Computed values

- reaction Ir(EtCp)(cod)* → Ir(cyclo[C(CHCH3)CHCHCHCH])(cod)* + H* on Ir(211) precovered with 5.5 H per nm², 1.82 nm² cell, cod: 1,5-cyclooctadiene: rev-vdW-DF2 (remark: this method missed its lab check on clean surfaces' barriers; an adsorbate's ring lies on the surface, and has nearly left its metal) transition-state energy relative to the adsorbed reactant 0.68 eV
- amorphous InGaO_x (In/Ga = 1/5), O atom (bonded to 3 Ga; 3.08 Å from the defect) at an O vacancy with two H 4.2 and 7.2 Å away (charge +2; as one H on metal and a hydroxyl; the missing O was bonded to 3 Ga; the metals nearest to the vacant site are Ga at 1.9 Å, Ga at 2.2 Å, Ga at 2.3 Å, Ga at 3.0 Å and Ga at 3.0 Å): HSE06 on r²SCAN geometries (remark: such values missed their lab check; a learned potential made the glass) ¹⁷O quadrupole coupling C_Q (eQV_zz/h) 6.52 MHz
- hydroxylated (0001) surface of α-Al2O3 with a bridging OH density of 15.3 nm⁻², reaction O-AlMe(OiPr)* + O3 → O-AlMe(OCMe2-OOOH)* (oxidant's insertion; following O-H* + AlMe2(OiPr) → O-AlMe(OiPr)* + CH4; the grafted Al is bonded to one O and one OH of the surface), cell cross-section 1.37 nm² parallel to the surface: HSE06-D3(BJ)//r²SCAN+rVV10 (remark: not checked against measurements; a barrierless path may exist; a higher saddle may lie on the way; a lower path may exist; a spin crossing wasn't calculated; one determinant describes ozone poorly) relative energy of the transition state (zero = separated reactants) -0.11 eV, reverse barrier 2.36 eV
- amorphous InZnO_x (In/Zn = 2/1), O atom (bonded to 3 In; 2.78 Å from the defect) at an O vacancy holding one H (charge +1; as H on metal; the missing O was bonded to 3 In and 1 Zn; nearest metals In at 1.9 Å, In at 2.3 Å, In at 2.3 Å, Zn at 2.7 Å and In at 3.3 Å): DFT-r2SCAN (remark: not checked against measurements; a learned potential made the glass; without the cell's charged background, about 0.2 eV higher per unit of positive charge; with the core hole its sign may differ) initial-state chemical shift of the O 1s binding energy from its mean in the defect-free film -0.13 eV, initial-state oxygen 1s core-electron binding energy minus that of the same atom without the defect -0.03 eV
- monoclinic ZrO2 (space group P21/c), Cl on O's site next to Ge on Zr's site, charge 0, spin 1/2, on the O site with 3 Zr at a mean 2.09 Å, about C1 symmetry, nucleus: Zr with 6 O at 2.05 to 2.24 Å and 1 Cl at 2.44 Å, 4.57 Å from the atom with the most spin: DFT-HSE06 (remark: this charge is never the stable one; the isotropic part is numerically unsure by about 3 MHz; the isotropic part lacks core polarization) smallest-magnitude principal value of the ⁹¹Zr hyperfine tensor -7.64 MHz, A(⁹¹Zr) principal value (middle in magnitude) -8.03 MHz, zirconium-91 principal hyperfine coupling (largest in magnitude) -14.1 MHz
- bare Rh(111), surface Rh atom (bonded to H and 9 Rh, and to Si of the adsorbate; 0.1 Å above the adsorbate-free surface's top heavy atom; one of 3 alike) beside reacted SiH3(NEt2) (split into C4H10NSi (on Rh) and 3 × H (on Rh)), coverage 1.01 per nm²: PBEsol ΔSCF on r²SCAN+rVV10 geometries (remark: its lab check passed, but had no case like this; other products may be lower) Rh 3d5/2 BE (vs. EF, one-point calibration to experiment) 306.97 eV, Rh 3d5/2 CLS relative to the substrate component -0.24 eV
- Pd atom inserted into amorphous Ti38B25N37, inserted into the largest voids, then relaxed, average over sites: PBEsol on r²SCAN geometries (remark: not checked against measurements; a learned potential made the glass) E_sol vs. bulk Pd 0.48 eV
- RuF4 adsorbed on the Al/Ru termination of RuAl(110): optB88-vdW//rev-vdW-DF2 (remark: the same calculation in rev-vdW-DF2 missed its lab check on binding energies; some starts fell apart, so it may be short-lived) harmonic Gibbs free energy of adsorption at 10 Pa and 200 °C -3.98 eV, harmonic Gibbs free energy of adsorption at 10 Pa and 300 °C -3.68 eV, harmonic Gibbs free energy of adsorption at 10 Pa and 400 °C -3.39 eV
- wz-ZnO with Ge and compensating vacancies on 4.17% and 4.17% of the cation lattice sites, respectively, fully relaxed, one Zn44Ge2O48 SQS, lowest unconstrained polarization switching pathway found for 48 f.u.: DFT-PBEsol (remark: not checked against measurements) energy barrier to polarisation reversal, ΔEb 36.3 meV per formula unit
- Au, V_Au-mediated Mg_Au diffusion, path: the lowest for long-range travel: DFT-PBEsol (remark: a rival form or path lies close; this method missed its lab check) migration energy Em at ΔV/V0 = -1.5% (hydrostatic) 0.687 eV, migration energy Em at ΔV/V0 = +1.5% (hydrostatic) 0.580 eV, migration energy at -2% biaxial strain in the (111) plane for the most favorable orientation 0.682 eV, migration energy at +2% biaxial strain in the (111) plane for the most favorable orientation 0.579 eV, migration energy at -1% strain under uniaxial stress along [100], most favorable orientation 0.607 eV, migration energy at +1% strain under uniaxial stress along [100], most favorable orientation 0.576 eV
- a regular Si-O bond near the interface of SiO2 on the polar faces of GaN, 1.3 Å into the amorphous SiO2 from interface 1, the Ga face, (0001), of GaN against SiO2, total charge 0, reaction: among the atoms of Si-O + HCl, a step that breaks O-H and forms O-H: RPBE (remark: one path at one site in one model; a more direct path may be much lower; not checked against measurements) activation energy of the forward reaction 1.07 eV, reverse barrier 1.24 eV
- decomposition of surface-bound N2H4 to surface-bound NH2NH and hydrogen adatom on Pt(111): RPBE//rev-vdW-DF2 transition-state energy relative to the adsorbed reactant 1.05 eV, ETS − E(gas-phase reactant) 0.28 eV
- InN, interstitial Pd atom: DFT-HSE06 (remark: an unsure finite-size correction; a lower state may be missing; less sure for a partly filled d or f shell; a charge may not be stable; this method missed its lab check) transition level ε(+1/+2) measured from the VBM 0.25 eV, transition level ε(+1/+2) measured down from the CBM 0.43 eV
- free-standing (001) slab of polar orthorhombic (Pca21) Hf0.5Zr0.5O2 with 6 cation layers, polar axis c, Hf and Zr in alternating planes, 1×2 cell, with 2 OH⁻ on the positive face and 2 H⁺ on the negative face, doped with 2 Lu for Hf and 1 O vacancy per 53 Å² cell, dopants in the outermost cation layer at the positive face: one-shot HSE06 on r²SCAN+rVV10 orbitals and geometries (remark: not checked against measurements; includes a lasting rearrangement of the host; sensitive to the arrangement of H; the k-mesh can miss a band edge; 4f levels left out) ionization energy I at the face with positive polarization charge 7.70 eV, ionisation energy at the polarisation's negative face 6.24 eV, EA of the positively polarized surface 2.78 eV, Eea (negatively polarised face) 1.31 eV, calculated band gap (counting any surface states) 4.92 eV
- α-quartz O2Si (space group #154), Al replacing Si paired with Al replacing Si, most stable configuration of each charge state: DD-r²SCAN (remark: the supercell may bias an open shell's anisotropy; not checked against measurements) lowest principal value of the elastic dipole tensor for q = +1, EF = E_VBM (positive = expansive) -10.3 eV, P2 (principal elastic dipole components ordered P1 ≤ P2 ≤ P3, positive = expansive), q = +1, EF = E_VBM 6.6 eV, P1 in the +1 charge state for EF = Ev (elastic dipole principal values ordered P1 ≥ P2 ≥ P3, positive for dilatation of the crystal) 13.5 eV
- Pd(111) (clean surface), C atom (bonded to H and 2 C, and to Pd of the surface) of intact adsorbed acetylacetone (enol), surface coverage 0.95 nm⁻²: PBEsol ΔSCF on r²SCAN+rVV10 geometries (remark: not checked against measurements) core-level C 1s binding-energy shift (relative to C bonded to H and 2 C in gaseous Hacac, after adding the adsorbate-free surface's work function) -0.63 eV